DFT results

| formula | system | functional | remark | result |
|---|---|---|---|---|
| transition state in the aqueous oxidation of the Ge-H bond of GeH3-H by H2O2 with NH3 | 3 further explicit waters, etchant at 1 mol/L, its parts already together, one-step oxidation; at this point: Ge-O forms, H-O forms, Ge-H breaks, O-O breaks and H transfer | B3LYP-D4/C-PCM | - | Ge–H distance to the leaving group 1.662 angstrom; absolute value of the imaginary frequency 770 1/cm; r(Ge–O, forming) 2.796 angstrom; angle θ between the incipient bond and the bond to the leaving group (LG) 15 ° |
| a-InZnO (In:Zn = 1:5) | O atom (bonded to 2 In and 1 Zn; to 2 In and 2 Zn without the defect; 2.31 Å from the defect) at an O vacancy (charge 0; the missing O was bonded to 2 In and 2 Zn; nearest metals In at 1.2 Å, Zn at 2.0 Å, In at 2.5 Å, Zn at 2.7 Å and Zn at 3.6 Å) | LAK on r²SCAN geometries | such values missed their lab check; a learned potential made the glass | NQCC C_Q for ¹⁷O 4.54 MHz |